Computed values

Task: estimate the transition-state theory on ωB97M-V//r2SCAN+rVV10 with a CCSD(T) cluster correction result for the etch step (*O)2SiF2 + HF(g) → (*O)SiF3 + *OH (HF breaking the Si-O back bond) on silanol-terminated alpha-quartz SiO2 (0001) surface, 9.7 OH nm⁻², all geminal (1.44 nm² supercell) (remark: r2SCAN+rVV10 missed its lab check on barriers; a higher saddle may lie on the way).
Answer: log10 of the rate per vacant site in s⁻¹ for barrier crossing from the gas phase, 1 Torr and 25 °C -15.4, log10 of the rate per vacant site in s⁻¹ for barrier crossing from the gas phase, 1 Torr and 250 °C -7.8, log10 of the rate per vacant site in s⁻¹ for barrier crossing from the gas phase, 1 Torr and 600 °C -3.7, log10 of the first-order rate constant in s⁻¹ for reaction of the adsorbed reactant at 25 °C -15.4, log10 of the first-order rate constant in s⁻¹ for reaction of the adsorbed reactant at 250 °C -3.6 and log10 of the first-order rate constant in s⁻¹ for reaction of the adsorbed reactant at 600 °C 2.7